DFT results

We ran DFT (r2SCAN) on rhombohedral Co4Si3P [R3] and found that its bulk modulus is 232 GPa.